tantalum oxide trifluoride [I-43m, cubic] was studied in r²SCAN+D4, where its energy of formation equals -3.31 eV/atom.